DFT results

formula  space group  case  method  remark  result  expt.
TaSn2Se6  #12  -  rVV10  -  volume per atom 27 Å³/atom  -
Pt4GeSe5  #166  -  GGA-PBEsol  -  formation enthalpy -0.1 eV atom⁻¹  -
Na2PtS2  Immm  -1.6% uniaxial strain along [010]  HSE  doubtful  me* 0.41 m_e  -
ordered Mg0.4Zn0.6O  #44  -3% biaxial strain in the (001) plane  GGA-PBEsol  -  calculated bandgap 1.5 eV  Mg0.4Zn0.6O (alloy, wurtzite, P63mc): optical gap 4.35 eV (film, 298 K, direct-gap plot, excitonic edge, barrier layer, optical transmittance)
L10 CoPt  P4/mmm  +2.25% shear strain between [100] and [001]  PBEsol+DMFT  -  largest paramagnetic-state d-shell local moment at long times 1.410 Bohr magnetons; largest instantaneous d-shell magnetic moment 1.849 Bohr magnetons; effective mass enhancement 3.281  -
TiSSe  -  isolated sheet, +4% uniaxial strain in its plane, at right angles to a shortest lattice vector, other dimensions held  SevenNet-l3i5 (machine-learned potential)  without LO-TO splitting  highest optical phonon frequency at Γ 338 cm-1  -
NaBa2Sr2B3N6  #69  on the lattice of NaSr2Pb2B3N6  HSE  -  calculated lowest direct band-gap energy E_dir 3.674 eV; orientationally averaged effective hole mass (harmonic average) 0.696 m_e  -
TiIn3C3  P63/mmc  -  HSE  doubtful: a missing or small moment may come from starting with too little spin, or none  calculated bandgap 0.0 eV  -